First-principles data

r2SCAN+rVV10 gives ZnCa<sub>2</sub>SrSe<sub>4</sub> (No. 63) a ΔE<sub>f</sub> of -1.91 eV per atom. DFT-HSE06 predicts that MnTl<sub>2</sub>Br<sub>4</sub>Cl (No. 123) has a calculated bandgap of 0.00 eV. DFT-r2SCAN predicts that Al<sub>4</sub>Ti<sub>8</sub>CO<sub>3</sub> (No. 164) has an O 2p electron count per atom (filled states) of 4.9 and a normalized first moment of the occupied O 2p projected density of states about E<sub>F</sub> of -7.44 eV. r2SCAN+U gives Co<sub>3</sub>TeO<sub>8</sub> (No. 166) a first-neighbor distance r(Co–O) of 1.85 Å and a first-neighbor distance r(Te–O) of 1.96 Å. DFT-r2SCAN predicts that In<sub>2</sub>AuPtLa (No. 129) has a volume of 23.5 Å^3/atom. DFT-r2SCAN predicts that BaAu6Zn (R-3m) has an elastic tensor component C<sub>11</sub> of 135 GPa, an elastic tensor component C<sub>12</sub> of 76.3 GPa, an elastic tensor component C<sub>13</sub> of 58.9 GPa, an elastic tensor component C<sub>33</sub> of 117 GPa, an elastic tensor component C<sub>44</sub> of 7.8 GPa and an elastic tensor component C<sub>14</sub> of -1.9 GPa. r2SCAN+rVV10 gives ReNaRbBr<sub>6</sub> (No. 163) a mean Bader atomic volume of rubidium of 29.4 Å^3, a mean Bader atomic volume of sodium of 9.5 Å^3, a mean Bader atomic volume of rhenium of 15.0 Å^3 and a mean Bader atomic volume of bromine of 40.8 Å^3. DFT-r2SCAN gives Pd<sub>3</sub>Ca<sub>4</sub> (No. 166) (remark: metallic, and in good metals electrons carry most of the heat) a Pugh's ratio B/G of 2.24, a longitudinal sound velocity of 3.98 km/s, a transverse wave speed c<sub>T</sub> of 2.10 km/s, a mean sound velocity v<sub>m</sub> of 2.35 km/s, a Debye temp. of 240 K and an amorphous limit of the lattice thermal conductivity of 0.54 W/(m·K). r2SCAN+U predicts that PdFeNa<sub>2</sub>O<sub>4</sub> (No. 10) has an iron 3d density of states at the Fermi energy per eV per iron atom of 0.005, a palladium 4d density of states at the Fermi energy per eV per palladium atom of 0.13 and an oxygen 2p density of states at the Fermi energy per eV per oxygen atom of 0.038. DFT-r2SCAN predicts that NpBa<sub>2</sub>O<sub>5</sub> (No. 15) has an average electron effective mass of 4.30 m₀. DFT-r2SCAN predicts that InSb2O4Cl (P4/mmm) has an E_above_hull of 16 meV/atom, a cohesive energy of 4.02 eV per atom, a density of 6.27 g/cm³ and a heat of formation with spin-orbit effects included of -1.489 eV per atom. r2SCAN+U gives W<sub>2</sub>GdFrO<sub>8</sub> (No. 15) a Néel temperature T<sub>N</sub> of 0.48 K, a mean-field estimate of the ordering temperature of 0.83 K, a Curie–Weiss temperature of -0.72 K, a magnon energy bandwidth of 0.067 meV, a maximum spin wave speed c<sub>max</sub> of 0.033 km/s and a magnon velocity (minimum) of 0.02 km/s. DFT-r2SCAN gives the La-Al-Bi compound La₅Al₂Bi (I4/mcm) a mean Bader atomic volume of lanthanum of 29.5 Å^3, a mean Bader atomic volume of aluminum of 33.9 Å^3 and a mean Bader atomic volume of bismuth of 43.6 Å^3. r2SCAN+U shifted to the HSE06 gap gives Ti<sub>2</sub>O<sub>3</sub> (titanium(III) oxide) (No. 12) a refractive index at 35° from [001] at a wavelength of 589 nm of 2.82, a refractive index at 589 nm in a direction 38° from the a axis of 2.88 and a n(589 nm) at 4° from the b axis of 3.10. DFT-r2SCAN gives NpY<sub>2</sub>PbO<sub>8</sub> (No. 65) a calculated bandgap of 1.35 eV. DFT-r2SCAN gives Cu<sub>4</sub>SiP<sub>10</sub> (No. 160) a density of states at the Fermi level of 0.039 per eV per atom. r2SCAN+rVV10 gives C<sub>14</sub>H<sub>20</sub>N<sub>6</sub>NiS<sub>4</sub> (No. 2) an energy separation ΔE to the next valence band of 0.86 eV. DFT-r2SCAN gives Sc2Fe2GeSiB (Cm) a volume of 14.5 Å^3/atom. DFT-r2SCAN gives Zn<sub>6</sub>AuAg<sub>5</sub> (No. 71) an interband part of Im ε(ω) at a photon energy of 3 eV of 10 and an interband part of Im ε(ω) at a photon energy of 5 eV of 3.1. DFT-r2SCAN predicts that NbTi<sub>3</sub> (No. 59) has a first-neighbor distance r(Ti–Nb) of 2.75 Å and a shortest Ti–Ti bond length of 2.77 Å. DFT-r2SCAN predicts that Sc<sub>2</sub>Ba<sub>2</sub>O<sub>5</sub> (No. 15) has a hole mass along an axis tilted 5° from [10−1] of 1.6 m₀, a hole mass along an axis tilted 3° from [101] of 5.1 m₀ and a hole effective mass along [010] of 21 m₀. DFT-r2SCAN gives SnNi<sub>4</sub>Lu (No. 216) an optical dielectric constant (real part, 633 nm) of 4.7 and an imaginary permittivity ε″ at 633 nm of 19. r2SCAN+rVV10 predicts that HgAtF (No. 2) has a mean Bader atomic volume of mercury of 24.3 Å^3, a mean Bader atomic volume of astatine of 48.0 Å^3 and a mean Bader atomic volume of fluorine of 15.1 Å^3. r2SCAN+rVV10 predicts that V<sub>2</sub>NbS<sub>6</sub> (No. 12) has a niobium 4d density of states at the Fermi energy per eV per niobium atom of 0.44, a vanadium 3d density of states at the Fermi energy per eV per vanadium atom of 1.12 and a sulfur 3p density of states at the Fermi energy per eV per sulfur atom of 0.19. DFT-r2SCAN gives Sn<sub>3</sub>Au<sub>4</sub>CuSr<sub>2</sub> (No. 115) a volume of 23.9 Å^3/atom. DFT-r2SCAN gives MnSc2HfS6 (R3) an E_above_hull of 57 meV/atom, a cohesive energy of 5.35 eV per atom, a density of 4.11 g/cm³ and a heat of formation with spin-orbit effects included of -1.816 eV per atom. DFT-r2SCAN gives Cu<sub>2</sub>YF<sub>8</sub> (No. 97) a normalized volume derivative of the magnetic moment, (V/M)(dM/dV) of 0.01 and a bulk modulus of 44.5 GPa. r2SCAN+rVV10 gives NpHBr<sub>2</sub> (No. 194) an average electron effective mass of 25.00 m₀. DFT-r2SCAN gives LiGd2RhO6 (P21/c) a Gd 5d electron count per atom (filled states) of 1.2, a normalized first moment of the occupied Gd 5d projected density of states about E<sub>F</sub> of -3.51 eV, a Gd 4f electron count per atom (filled states) of 7.1, a normalized first moment of the occupied Gd 4f projected density of states about E<sub>F</sub> of -3.15 eV, a Rh 4d electron count per atom (filled states) of 6.7 and a normalized first moment of the occupied Rh 4d projected density of states about E<sub>F</sub> of -4.41 eV. DFT-r2SCAN gives Au<sub>2</sub>Ag<sub>4</sub>Pd<sub>3</sub> (No. 12) a density of states at the Fermi level of 0.24 per eV per atom. DFT-HSE06 predicts that Tl2SrFeBr6 (P-1) has a calculated minimum direct band gap of 3.78 eV and a calculated E<sub>g</sub> (with SOC) of 3.69 eV. DFT-r2SCAN predicts that the neodymium cobalt silicide NdCo₉Si₂ (I4₁/amd) has an average Bader charge of Nd of 1.57 e, an average Bader charge of Co of -0.20 e and an average Bader charge of Si of 0.13 e.